Computed values

ordered MnS₀.₅Se₀.₅ [#187], at 4 GPa
functional: HSE06 hybrid DFT
magnetic moment: 2.1 μB/atom

zinc blende ZnS, +3% shear strain between [110] and [001]
functional: DFT (PBEsol)
energy relative to the unstrained cell: 2.630 meV/atom
shear stress: 1.465 GPa

ordered Zr₀.₅Ti₀.₅Si [#47]
functional: DFT (PBEsol)
longest distance from Zr to its first shell of neighbours: 2.910 Å

Cs₂CoSe₂O₆ [#12]
functional: r2SCAN meta-GGA
magnetic moment: 0.0 μB/atom